DFT results

compound, space group, system, theory, remark, ΔE vs. Imm2 order [meV atom⁻¹]
CrNbHfN3, C2/c, -, MS-PBEl, doubtful: it includes the strain energy of another functional's geometry, -10.73
Cd3S2Te, Cc, -, DFT (r2SCAN), -, -1.720
Ti2Mg2SrO7, P1, -, hybrid DFT (HSE06), -, 33.55
Ga5N2P2As, F222, -, DFT-PBEsol, doubtful: it relaxed to a cell whose proportions differ from the given one's by over 8%, -3.393
SrPbHf2O6, Pmma, Pmma order with 33% unlike pairs, PBE0, doubtful: it includes the strain energy of another functional's geometry, 0.498
Ga2Al2InSb5, P1, -, hybrid DFT (HSE06), -, -0.728
Cd2RbCsSbAs, P4mm, -, hybrid DFT (HSE06), -, 5.526
Sn3SSeTe, C2, "C2-ordered, unlike-pair fraction 71%", hybrid DFT (HSE06), doubtful: it includes the strain energy of another functional's geometry, -2.924
Sc2SnSe2Te2, P1, -, DFT (LDA), doubtful: it includes the strain energy of another functional's geometry, 6.231
Na3BrI2, P1, "P1-ordered, unlike-pair fraction 50%", PBEsol+D3(BJ), doubtful: it includes the strain energy of another functional's geometry, 1.717
MgHg3CdSe5, C222_1, -, DFT-PBEsol, -, 1.295
Cu2SiSe3, Cm, "Cm-ordered, unlike-pair fraction 50%", AM05, doubtful: it includes the strain energy of another functional's geometry, 90.09
Li2SnTe3, Cm, Cm order, DFT (LDA), doubtful: it includes the strain energy of another functional's geometry, 66.11
Zn2Cd2MgO5, Cc, -, SevenNet-l3i5+D3(BJ) (machine-learned potential), -, 4.712
Al2YLaO6, Pmma, "Pmma-ordered, unlike-pair fraction 67%", DFT-PBEsol, -, 4.437
Hg3S2Te, Cc, ordered P1 structure, TPSS, doubtful: it includes the strain energy of another functional's geometry, -1.719
Li2GeTe3, Cm, Cm order, HSE12, doubtful: it includes the strain energy of another functional's geometry, 115.0
SbAs, Pmma, "Pmma-ordered, unlike-pair fraction 33%", r2SCAN+rVV10, doubtful: it includes the strain energy of another functional's geometry, 77.49
BiSb3Te6, C2/m, C2/m order with 37% unlike pairs, DFT (r2SCAN), doubtful: it includes the strain energy of another functional's geometry, 0.180